* ordered HfGa0.75Al0.25 (No. 25): MS-B86bl density of states within about 0.2 eV of the Fermi energy 0.547 states/eV per atom
* HfTe (No. 129), +3.6% (001) biaxial strain: GW (G0W0 from PBEsol) density of states within about 0.2 eV of the Fermi energy 0.610 states/eV per atom, Fermi velocity averaged over the Fermi surface 3.304 10⁵ m/s